When aqueous [Hg(C2H4NO2)(OH)(H2O)] (distorted seesaw, singlet, ligand bound by 1 amine N and 1 carboxyl O; ligand, in any protonation state: glycinate) is calculated with ωB97M-V/SMD//B3LYP-D4 with no outer waters, the intrinsic atomic orbital charge on Hg is 1.34 e, the intrinsic atomic orbital charge on the glycinate ligand is -0.70 e, the intrinsic atomic orbital charge on the hydroxide ligand is -0.66 e, the intrinsic atomic orbital charge on the water ligand is 0.01 e and the intrinsic atomic orbital charge on the most positive H is 0.419 e.